| formula | space group | system | theory | surface formation energy [J/m²] |
|---|---|---|---|---|
| tetragonal Sc$_3$Ru$_2$Ni(110) surface | P4/mmm | 9.0 Å thick film | PBEsol | 2.03 |